Compound, Symmetry, System, Method, Remark, Ionization energy [eV]
BiSbSeTe₂, No. 160, "two-dimensional crystal, 3L", PBEsol+D3(BJ), doubtful, 4.8